DFT results

tellurantimony (Sb2Te3), Co substitutional on Sb | r2SCAN+rVV10 | Bader charge of the Co atom (defect charge -1): 0.61 e | Bader charge of the Co atom (defect charge -2): 0.41 e